First-principles data

ScAl3SiC4 in P3m1 by r²SCAN → formation energy -0.4 eV per atom
Sr2ZrTiN4 in P4/nmm by HSEsol → formation energy -1.5 eV per atom
Ti10Cd2PbB16 in P3m1 by r²SCAN → formation energy -0.9 eV per atom
Cd2Si2SbAs3 in C2 by r²SCAN → formation energy -0.1 eV per atom
MnCoC in P21/c by r²SCAN → formation energy 0.1 eV per atom
Ca2AuC6 in P-3m1 by r²SCAN → formation energy -0.2 eV per atom
HgSn6As18 in R-3m by r2SCAN+rVV10 → formation energy 0.0 eV per atom
MgTi6C3O6 in P-31m by r²SCAN → formation energy -2.3 eV per atom
Li6PbCd2O6 in R-3 by r²SCAN → formation energy -1.6 eV per atom
Li10Lu10O19 in C2 by r²SCAN → formation energy -3.1 eV per atom
Zr3Ta8C7 in P-3m1 by r²SCAN → formation energy -0.8 eV per atom
BaRuP2O7 in P2_1/c by r2SCAN+rVV10 → formation energy -2.3 eV per atom
BaNi5Ga3 in Cmme by r²SCAN → formation energy -0.3 eV per atom
Sc7GeN7 in P4/mmm by r²SCAN → formation energy -1.9 eV per atom
AgCuSiS3 in Cc by HSE06 → formation energy -0.5 eV per atom
PbSn3O8 in P-42_1m by r²SCAN → formation energy -1.6 eV per atom